{"compound": "Ni2In3", "space_group": "P-3m1", "system": "(0001) surface, 21.1 Å thick", "method": "DFT-PBE", "remark": "doubtful: it includes the strain energy of another functional's geometry", "surface energy [J/m2]": 1.09}
{"compound": "ordered Hf0.5Zr0.5O2", "space_group": "Pmn21", "system": "Ti at the Zr position, on 1 of 4 sublattice sites", "method": "DFT-r2SCAN", "remark": "doubtful", "ΔE_sub [eV]": 1.38}
{"compound": "YHfFe4", "space_group": "F-43m", "system": "neutral Fe monovacancy, 24-atom supercell, elemental reference states", "method": "DFT-PBEsol", "ΔEf [eV]": 2.85}
{"compound": "CoPtNi", "system": "(001) film, about 13 Å thick ({0001} on the underlying hexagonal axes), with Pd for the outermost Pt", "method": "DFT-PBE", "magnetic moment [μ_B/atom]": 0.97}
{"compound": "PdNi5", "space_group": "C2/m", "method": "PET-OMat-S (machine-learned potential)", "Hill-averaged shear modulus GH [GPa]": 83.44, "E_VRH [GPa]": 219.0}
{"compound": "AuScO2", "space_group": "P63/mmc", "system": "(10-10) surface, 5.6 Å thick", "method": "DFT-PBEsol", "surface energy [J/m2]": 0.75}
{"compound": "GeSi3", "space_group": "P3m1", "system": "Al substituting for Si (next to 1 Ge and 3 Si), 1 in 27", "method": "MACE-MPA-0 (machine-learned potential)", "ΔE_sub [eV]": 0.37}
{"compound": "MgSiN2", "system": "film, in (110) orientation,, ~10 Å thick, indexed on the ordered crystal's axes", "method": "DFT-r2SCAN", "E_vac − E_CBM [eV]": 2.40}
{"compound": "ordered InAs0.75P0.25", "space_group": "P-43m", "system": "neutral P monovacancy, 32-atom supercell, elemental reference states", "method": "DFT-PBEsol", "ΔEf [eV]": 2.59}
{"compound": "Na3VO4", "space_group": "I-42m", "system": "Ti at the vanadium position, on 1 of 4 sublattice sites", "method": "DFT-PBE", "ΔE_sub [eV]": 1.56}
{"compound": "SrSnP", "system": "film, in (100) orientation,, roughly 9 angstroms thick, using the ordered phase's crystallographic axes, outermost tin atoms replaced by antimony", "method": "r²SCAN+rVV10", "electron work function [eV]": 3.77}
{"compound": "IrPtSi2", "space_group": "Pmc21", "method": "DFT-PBE", "formation energy per atom [eV/atom]": -0.73}
{"compound": "ordered Mg1.5Zn0.5GeO4", "space_group": "P-3m1", "method": "rigid-ion Morse (force field)", "Hill-averaged shear modulus GH [GPa]": 36.30, "E_VRH [GPa]": 97.88, "single-crystal elastic constant C11 [GPa]": 133.8, "single-crystal elastic constant C12 [GPa]": 89.24, "single-crystal elastic constant C13 [GPa]": 61.40, "single-crystal elastic constant C33 [GPa]": 313.9}
{"compound": "SnNbVS6", "space_group": "Cm", "method": "DFT-r2SCAN", "magnetic moment [μ_B/atom]": 0.19}
{"compound": "AlBiO3", "space_group": "R-3", "system": "(11-20) surface, 10.1 Å thick", "method": "DFT-PBEsol", "E_vac − E_CBM [eV]": 3.29}
{"compound": "BiSc3Se2Te3S", "system": "2D sheet", "method": "PBE+SOC", "remark": "doubtful", "ionisation energy [eV]": 5.68}
{"compound": "ordered Mg0.5Zn0.5I2", "space_group": "P2/m", "system": "2D sheet, 2L", "method": "PBEsol+D3(BJ)", "hole conductivity effective mass (directional harmonic mean) [mₑ]": 0.496}
{"compound": "CsCl-type MgRh", "system": "neutral Rh monovacancy, supercell of 32 atoms", "method": "DFT-PBE", "DOS within ~0.4 eV of EF [states/eV per atom]": 0.690}
{"compound": "reidite (ZrSiO4)", "space_group": "I41/a", "method": "PET-MAD-S 1.6 (machine-learned potential)", "frequency of the highest optical mode at Γ in the computed cell [cm^-1]": 869.9}
{"compound": "V2H", "space_group": "I41/amd", "system": "neutral O in an interstitial position, supercell of 24 atoms", "method": "DFT-r2SCAN", "DOS within ~0.4 eV of EF [states/eV per atom]": 0.539}
{"compound": "AlN", "space_group": "F-43m", "system": "(110) surface, 4.7 Å thick", "experimental value": "AlN (P63mc): ionisation energy 9.5 eV (air-exposed epitaxial film, unchanged after sputter and anneal, synchrotron ARUPS)", "method": "r²SCAN+D3(BJ)", "ionisation energy [eV]": 5.37}
{"compound": "Pd3P", "system": "(010) film, about 7 Å thick, with Pt for the outermost Pd", "method": "DFT-PBEsol", "average nearest-neighbour interatomic distance [angstrom]": 2.242, "separation of the outermost nuclei along the surface normal [angstrom]": 5.488, "nearest-neighbor distance between a substituted site and the rest of the film [angstrom]": 2.231}
{"compound": "YSc2Al2N5", "space_group": "C2/m", "method": "PET-OMat-S (machine-learned potential)", "formation energy per atom [eV/atom]": -1.50}
{"compound": "ZrGe2", "space_group": "Cmcm", "system": "(001) surface, 3.8 Å thick", "method": "PET-MAD-S 1.6 (machine-learned potential)", "surface energy [J/m2]": 1.25}
{"compound": "CaBe2AsP", "space_group": "C2/m", "method": "DFT-PBE", "remark": "doubtful", "static dielectric constant": 15.9}
{"compound": "monoclinic LiYO2", "space_group": "P21/c", "system": "(010) surface, 6.1 Å thick", "method": "SevenNet-0 (machine-learned potential)", "surface energy [J/m2]": 1.21}
{"compound": "Ta2Nb2CN3", "space_group": "P3m1", "method": "DFT-PBEsol", "V/N [Å3/atom]": 10.6}
{"compound": "TiC", "space_group": "P63/mmc", "system": "(10-10) surface, 9.3 Å thick", "method": "DFT-PBEsol", "average nearest-neighbour interatomic distance [angstrom]": 2.036, "slab thickness between the outermost nuclei [angstrom]": 7.140, "shortest interatomic contact [angstrom]": 2.019}
{"compound": "anti-Ruddlesden-Popper Ca4Sb2O", "space_group": "I4/mmm", "system": "neutral Li in an interstitial position, 35-atom supercell, elemental reference states", "method": "vdW-DF", "ΔEf [eV]": 0.85}
{"compound": "ordered Ga0.2Al0.8P", "space_group": "R3m", "system": "(11-20) surface, 7.7 Å thick", "method": "DFT-PBEsol", "ionisation energy [eV]": 5.69}
{"compound": "GeSiN2O", "space_group": "Cc", "system": "Al substituting for Ge, 16.7% Al", "method": "DFT-r2SCAN", "net spin magnetic moment per cell [μB]": 1, "largest single-site spin moment (m_max) [μB]": 0.159}
{"compound": "Pt6ZnSn", "space_group": "P4/mmm", "method": "DFT-PBE", "DOS within ~0.4 eV of EF [states/eV per atom]": 0.646}